Simulation summary

Formula	Case	Functional	Remark	Bader charge of the reacting Si atom at the transition state [e]	Bader charge of the reacting Cl atom at the transition state [e]
amorphous SiO2 surface bearing 4.1 OH groups per nm²	reaction O-H* + SiHCl3 → O-SiHCl2* + HCl (first ligand exchange), 1.45 nm² cell	r2SCAN+rVV10	one patch of a glass that a learned potential made	2.97	-0.76